First-principles data

tetragonal Au8 Cr1 (space group I4/mmm), gold-site palladium (next to 10 Au and 2 Cr), substitution level 1/24 by r²SCAN+rVV10 → DOS within ~0.4 eV of EF 0.335 states/eV per atom, near-EF spin polarization 10.61 %, highest spin magnetic moment among all atomic sites 3.981 Bohr magnetons
CoAl2 (space group P4/mmm), neutral Al vacancy, 24-atom cell by r²SCAN+rVV10 → DOS within ~0.4 eV of EF 0.392 states/eV per atom